First-principles data

ZrPd3Cd2 (P-3m1) by the learned potential PET-MAD, at its own relaxed structure and not DFT's => MLIP-relaxed volume 17.49 Å3/atom, MLIP formation energy of the MLIP-relaxed structure -0.555 eV atom⁻¹, energy above hull after MLIP-only relaxation 24 meV/atom
SrCu2SiP3 (P42/mmc) by r²SCAN => density 4.22 g/cm³, ΔE vs. competing phases 99 meV/atom, atomisation energy per atom 3.95 eV atom⁻¹, DOS at the Fermi level 0.26 per eV per atom
Zr2TiTe2 (I4/mmm) by r2SCAN+D4 => net spin moment 0.0 μB/atom
Tm2Ag5In (R-3m), spin-restricted by PBE (remark: 4f levels left out) => calculated energy band gap 0.0 eV